Computed values

compound & system & theory & remark & result \\
\hline
wurtzite Al$_{0.67}$Sc$_{0.33}$N(0001) thin-film capacitor with its top and bottom Mo(110) electrodes shorted together & 8 cation planes thick, ordered alloy with zigzag chains of the rarer cation, bcc Mo strained to fit the film, abrupt single-domain model, with 1/3 H added for each outermost cation at its top interface, polarized toward the top interface & PBEsol with a finer k-mesh on r²SCAN+rVV10 geometries & the same calculation in HSE06 missed its lab check & electron barrier (interface that the polarization points away from) 0.86 eV; electron barrier (interface that the polarization points toward) 1.13 eV; hole barrier (interface that the polarization points away from) 2.01 eV; hole barrier (interface that the polarization points toward) 1.74 eV \\
(0001)-oriented WZ GaN between two shorted SrNbO$_{3}$(001) electrodes terminated by NbO$_{2}$ planes & 8 cation monolayers thick, cubic perovskite SrNbO$_{3}$ strained to fit the film, single domain & PBEsol with a finer k-mesh on r²SCAN+rVV10 geometries & the same calculation in HSE06 missed its lab check; an interface reacted; sensitive to the k-mesh; in GaN, electron barriers came out too high and hole barriers too low & electron barrier (interface that the polarization points away from) 0.61 eV; electron barrier (interface that the polarization points toward) 0.74 eV; hole barrier (interface that the polarization points away from) 1.30 eV; hole barrier (interface that the polarization points toward) 1.17 eV \\
metal-ferroelectric-metal stack of (111)-oriented Pca2_1 Hf$_{0.5}$Zr$_{0.5}$O$_{2}$ and Pt(111) electrodes at zero bias & 6 cation planes thick, ordered alloy, fcc Pt strained to fit the film, abrupt single-domain model, polarization counted from cubic fluorite, with La in place of all the outermost cations and 1/2 O removed for each outermost cation at its top interface, polarized away from the top interface & LDA on r²SCAN+rVV10 geometries & the same calculation in HSE06 missed its lab check & electron barrier (interface that the polarization points away from) 2.95 eV; electron barrier (interface that the polarization points toward) 1.99 eV; hole barrier (interface that the polarization points away from) 0.92 eV; hole barrier (interface that the polarization points toward) 1.89 eV \\
shorted capacitor of wurtzite Al0.67Sc0.33N (0001) on Mo(110) and under Ti-ended TiN(111) & 8 cation planes thick, ordered alloy with zigzag chains of the rarer cation, bcc Mo and rock-salt TiN strained to fit the film, abrupt single-domain model, polarized toward the top interface & TASK on r²SCAN+rVV10 geometries & the same calculation in HSE06 missed its lab check; the top electrode is strained by up to 5.6% & electron barrier (interface that the polarization points away from) 1.45 eV; electron barrier (interface that the polarization points toward) 2.14 eV; hole barrier (interface that the polarization points away from) 2.60 eV; hole barrier (interface that the polarization points toward) 1.90 eV \\
a shorted capacitor of tetragonal (P42/nmc) Hf0.5Zr0.5O2 (100) between Ir(110) electrodes & 8 cation planes thick, ordered alloy, clamped to the polar phase's lattice, pseudocubic indices, fourfold axis in the plane along the polar phase's long axis, fcc Ir strained to fit the film, abrupt single-domain model & r²SCAN+rVV10 & the same calculation in HSE06 missed its lab check & electron barrier (mean of both interfaces) 2.00 eV; hole barrier (mean of both interfaces) 2.85 eV \\
a shorted capacitor of tetragonal (P4mm) BaTiO3 (001) between Cr(001) electrodes & 17 cation planes thick, ending in TiO2, bcc Cr strained to fit the film, abrupt single-domain model & PBEsol in Quantum ESPRESSO on r²SCAN+rVV10 geometries & the same calculation in HSE06 missed its lab check; sensitive to spin; carriers spilled into the film in r2SCAN+rVV10, so barriers and fields reflect a pinned band edge, not the interface & electron barrier (interface that the polarization points away from) 0.43 eV; electron barrier (interface that the polarization points toward) -0.15 eV; hole barrier (interface that the polarization points away from) 1.39 eV; hole barrier (interface that the polarization points toward) 1.96 eV \\
polar Pca2_1 Hf$_{0.5}$Zr$_{0.5}$O$_{2}$(001) slab between the O faces of two RuO$_{2}$(100) electrodes shorted together & 8 cation planes thick, ordered alloy, rutile RuO2 strained to fit the film, abrupt single-domain model, polarization counted from cubic fluorite, with 1/2 O added and 1/2 H added for each outermost cation at its top interface, polarized away from the top interface & PBEsol with a finer k-mesh on r²SCAN+rVV10 geometries & the same calculation in HSE06 missed its lab check; sensitive to spin; the film became distorted at an interface & electron barrier (interface that the polarization points away from) 3.33 eV; electron barrier (interface that the polarization points toward) 1.84 eV; hole barrier (interface that the polarization points away from) 0.71 eV; hole barrier (interface that the polarization points toward) 2.20 eV \\
a shorted capacitor of polar (Pca21) Hf0.5Zr0.5O2 (001) between ZrN(001) electrodes & 8 cation planes thick, ordered alloy, rock-salt ZrN strained to fit the film, abrupt single-domain model, polarization counted from cubic fluorite & PBEsol with a finer k-mesh on r²SCAN+rVV10 geometries & the same calculation in HSE06 missed its lab check & electron barrier (interface that the polarization points away from) 1.02 eV; electron barrier (interface that the polarization points toward) 1.00 eV; hole barrier (interface that the polarization points away from) 3.03 eV; hole barrier (interface that the polarization points toward) 3.04 eV \\
ferroelectric Pca2_1 HfO$_{2}$(111) film sandwiched between Ru(0001) electrodes under short-circuit conditions & 6 cation planes thick, hcp Ru strained to fit the film, abrupt single-domain model, polarization counted from cubic fluorite, with 1/2 F added for each outermost cation at its top interface, polarized toward the top interface & r²SCAN+rVV10 & the same calculation in HSE06 missed its lab check & electron barrier (interface that the polarization points away from) 2.18 eV; electron barrier (interface that the polarization points toward) 2.26 eV; hole barrier (interface that the polarization points away from) 2.83 eV; hole barrier (interface that the polarization points toward) 2.75 eV \\
metal-ferroelectric-metal stack of (111)-oriented Pca2_1 Hf$_{0.5}$Zr$_{0.5}$O$_{2}$ and Rh(111) electrodes at zero bias & 6 cation planes thick, ordered alloy, fcc Rh strained to fit the film, abrupt single-domain model, polarization counted from cubic fluorite, with 1/2 H added for each outermost cation at its top interface, polarized toward the top interface & LDA on r²SCAN+rVV10 geometries & the same calculation in HSE06 missed its lab check & electron barrier (interface that the polarization points away from) 1.75 eV; electron barrier (interface that the polarization points toward) 1.83 eV; hole barrier (interface that the polarization points away from) 2.23 eV; hole barrier (interface that the polarization points toward) 2.15 eV \\
a shorted capacitor of polar (Pca21) ZrO2 (001) between W(110) electrodes & 8 cation planes thick, bcc W strained to fit the film, abrupt single-domain model, polarization counted from cubic fluorite, with 1 O added for each outermost cation at its top interface, polarized away from the top interface & TASK on r²SCAN+rVV10 geometries & the same calculation in HSE06 missed its lab check & electron barrier (interface that the polarization points away from) 2.33 eV; electron barrier (interface that the polarization points toward) 2.29 eV; hole barrier (interface that the polarization points away from) 2.79 eV; hole barrier (interface that the polarization points toward) 2.83 eV \\
a shorted capacitor of polar (Pca21) Hf0.5Zr0.5O2 (001) between N-ended TiN(111) electrodes & 8 cation planes thick, ordered alloy, rock-salt TiN strained to fit the film, abrupt single-domain model, polarization counted from cubic fluorite, with 1/2 O added and 1/2 H added for each outermost cation at its top interface, polarized toward the top interface & LDA on r²SCAN+rVV10 geometries & the same calculation in HSE06 missed its lab check; an electrode reconstructed & electron barrier (interface that the polarization points away from) 1.83 eV; electron barrier (interface that the polarization points toward) 2.07 eV; hole barrier (interface that the polarization points away from) 2.16 eV; hole barrier (interface that the polarization points toward) 1.92 eV \\